Calculated properties

When Hf3Zr2MnGaSb2 (Amm2) is calculated with rev-vdW-DF2 (remark: doubtful: it includes the strain energy of another functional's geometry), the energy of mixing from Hf3Zr3GaSb2 and Hf3Mn3GaSb2 in the P-62m structure is 54.21 meV/atom.